Simulation summary

TiSSe (P-6m2, no. 187), P-6m2 ordered phase, 50% dissimilar pairs | rev-vdW-DF2 | volume 20.5 Å³/atom
CsTlAs2F12 (P-1), -1.2% biaxial strain in the (001) plane | PBEsol | volume 16.0 Å³/atom
ordered In0.75Ga0.25N (Cm, no. 8) | CHGNet 0.3.0 (machine-learned potential) | volume 14.9 Å³/atom
ordered W0.5Mo0.5S3 (P4/mmm, no. 123) | r2SCAN | volume 25.3 Å³/atom
Hg3Zn (Fm-3m) | PET-OMat-S (machine-learned potential) | volume 26.3 Å³/atom
Sc6InN7 (Immm, no. 71) | LDA | volume 11.1 Å³/atom
ordered InTe0.5S0.5 (Fmmm, no. 69) | PBEsol | volume 28.0 Å³/atom
ZrNi7Si8 (Cmmm, no. 65) | PBEsol | volume 11.9 Å³/atom